C_O-F complex near the a-HfO2/a-InGaZnO4 interface, 3.1 Å into the a-InGaZnO4 from interface 1; TASK (remark: one site in one model; shallow levels aren't counted; includes a wider rearrangement of the stack); stable charge q between the valence and conduction band edges of a-InGaZnO4 5 e